Simulation summary

Crystal & Symmetry & System & Functional & Remark & Result \\
\hline
amorphous SiC:H with a hydrogen content of 42 at.% (simulation cell Si$_{40}$C$_{44}$H$_{60}$) & - & one N2 molecule, bottleneck geometry for a single cell: centre to nearest atom of the empty glass 1.39 Å, shortest guest–glass separation N···H 2.11 Å & r²SCAN+rVV10 & the glass is a bond-switching model & jump distance 7.3 Å; largest shift in position of a glass atom from before to after the hop 0.6 Å; single-hop migration barrier from the shallower site (coarser settings) 1.06 eV; energy barrier for that single jump from its lower-energy side at coarser settings 1.27 eV \\
gas-phase reaction HF + cyclo[NHSiH2NHSiH2] → NH2SiH2NHSiH2F & - & second reactant: a molecular model of a silazane ring of two Si; surface modeled: silicon nitride & PW6B95-D3(BJ)//ωB97X-D3(BJ) & not checked against measurements; a structure keeps a stray imaginary mode & 298 K reaction enthalpy -171.9 kJ/mol \\
orthorhombic silicon carbodiimide nitride & Aea2 & As$_{N}$, 8b site, CN = 1 (C), d$_{avg}$ = 1.21 Å & DD-RSH-CAM & this charge state isn't settled & nearest-neighbour As–C distance, charge state -2 1.91 Å; As displacement from the ideal lattice site, charge state -2 0.57 Å; nearest-neighbour As–C distance, charge state -3 1.93 Å; As displacement from the ideal lattice site, charge state -3 0.57 Å \\
the reaction SiH* → H* + Si* on Ir(211) & - & - & rev-vdW-DF2 & - & transition-state Si–H bond length for the bond being broken 1.59 Å; imaginary frequency of the transition state (magnitude, rigid slab) 562 cm⁻¹; net Bader charge of the adsorbate at the transition state 0.80 e; ZPE correction to the forward barrier -0.06 eV \\
pristine p(2×2)-reconstructed Ge(100) with buckled dimers & - & Cl atom (in ClH2Si; bonded to Si) of reacted SiH2Cl2 (split into ClH2Si (on Ge) and Cl (on Ge)), at a coverage of 0.78/nm² & r²SCAN ΔSCF on r²SCAN+rVV10 geometries & not checked against measurements; other products may be lower & Cl 2p3/2 binding energy shift relative to Cl bonded to Si in gas-phase SiH$_2$Cl$_2$ -2.07 eV; initial-state contribution to the Cl 2p3/2 core-level shift relative to Cl bonded to Si in gas-phase SiH$_2$Cl$_2$ -0.10 eV; core-hole screening part of the Cl 2p3/2 CLS relative to Cl bonded to Si in an isolated SiH$_2$Cl$_2$ molecule -1.97 eV \\
HCOOH adsorbed on amorphous HfO2 with 6.7 OH per nm² & - & coverage 0.84 per nm², intact & rev-vdW-DF2//r²SCAN+rVV10 & not checked against measurements; one small patch, and a learned potential made the glass; at best metastable, as a reacted form is lower in r2SCAN+rVV10 & energy of adsorption, negative when adsorption is favorable -1.07 eV \\
reaction CpH* → (Cp)* + H* on Al/Ni-terminated NiAl(110) precovered with 6.4 Al(CH3) per nm² & - & A = 0.94 nm² & rev-vdW-DF2 & this method missed its lab check on clean surfaces' barriers; the layer rearranges into a higher form than its reference, and a lower one may exist & activation energy from the adsorbed reactant 2.36 eV; reverse activation energy relative to the separately adsorbed products 1.08 eV; E$_a$,app (from the gas-phase reactant) 2.10 eV \\
InGaZnO$_4$ (amorphous, low density, 4.75 g/cm³) & - & H atom (of a hydroxyl; nearest O at 0.989 and 1.72 Å; its O has Zn at 1.90 Å (which has 4 O), In at 2.15 Å (5 O)) at interstitial H (charge -1; as a hydroxyl; nearest metals Zn at 2.6 Å, In at 2.8 Å, In at 2.8 Å, Zn at 2.9 Å and Zn at 3.1 Å) & r2SCAN meta-GGA & such values missed their lab check, which had only other elements; a learned potential made the glass; it may ionize in a larger cell; metals trap two of the electrons, and in HSE06 such forms are almost never as stable as charge +1 & ²H quadrupole coupling constant C_Q 0.217 MHz; quadrupole asymmetry parameter η 0.08 \\
gaseous SiMe(OMe)3 & - & name: trimethoxy(methyl)silane & CCSD(T)//ωB97X-D3(BJ) & not checked against measurements & vertical ionisation energy (VIE) 10.54 eV; adiabatic ionisation energy 9.71 eV \\
hexagonal lanthanum oxide & - & Mo$_{La}$, Δμ$_i$ = 0 for all elements, relative to the elemental phases & r²SCAN with HSE06 band edges & not checked against measurements & formation energy ΔE$_f$ with the Fermi level at the center of the bandgap 4.84 eV; favoured charge state with the Fermi energy at the middle of the band gap 2 e \\
gaseous GaH(NMe3) & - & name: hydrido(trimethylamine)gallium & ωB97X-D3(BJ) & - & Ga–H interatomic distance (central atom to ligand) 1.691 Å; R_Ga–N 2.342 Å; H–Ga–N interatomic angle 84 degrees \\
HCl on fluorinated m-ZrO$_2$(001) (7.5 bridging F/nm²) & - & coverage 0.93 per nm², reacted: split into Cl (on Zr) and H (on O), 1 Cl-H bond opened & ωB97M-V//r²SCAN+rVV10 & not checked against measurements & reactive adsorption energy relative to the gas-phase molecule (negative = exothermic) -1.34 eV \\